Simulation summary

[vdW-DF] LiPtIn2 (space group Fm-3m): formation energy per atom = -0.43 eV per atom
[rev-vdW-DF2] ScGe2SbTe5 (space group P3m1), -3% biaxial strain in the (0001) plane: lattice parameter along the a axis = 4.088 Å, cell length c = 17.47 Å, crystallographic density Dx = 6.239 g/cm3, mean nearest-neighbour distance = 2.901 Å, shortest Te–X distance (X in the first shell) = 2.862 Å, longest Te bond length in the first coordination shell = 3.254 Å
[PBE+U] MnSbO3 (space group C2/m): maximum spin magnetic moment on a single atom = 4.110 μ_B
[DFT-r2SCAN] PtCo2GaAl2 (space group Cmmm): theoretical band gap = 0.00 eV
[DFT-r2SCAN] KNiZr2F11 (space group P-1): maximum spin magnetic moment on a single atom = 1.800 μ_B
[DFT-PBEsol] TiNbMoSi6 (space group P2), under biaxial strain of +1.2% in the (001) plane: longest Nb bond length in the first coordination shell = 2.768 Å, strain perpendicular to the (001) plane = -0.484 %
[PBE+D3] SnGeSi2O8 (space group P3), +0.8% biaxial strain in the (0001) plane: directional harmonic mean hole mass ⟨1/mh*⟩⁻¹ = 2.357 m₀, E_strain = 0.441 meV/atom, half-trace of the in-plane stress tensor (compression negative) = 0.492 GPa
[DFT-PBEsol] BaZnAsF (space group P4/nmm): mean atomic volume = 20.7 A^3/atom
[DFT-PBEsol] CuSn (space group P63/mmc), in the AuSn lattice: mean nearest-neighbour distance = 2.820 Å, average nearest-neighbor distance at the 8-coordinate Cu site = 2.839 Å
[RPBE] In2NP (space group P-4m2) (remark: without LO-TO splitting): highest phonon wavenumber at q = 0 (without LO–TO splitting) = 402 cm-1
[DFT-PBE] Cd7S3Se2Te2 (space group Imm2), under biaxial strain of +1% in the (010) plane: mean atomic volume = 30.1 A^3/atom
[mBJ] HgSiO3 (space group C2/m): directional harmonic mean hole mass ⟨1/mh*⟩⁻¹ = 2.223 m₀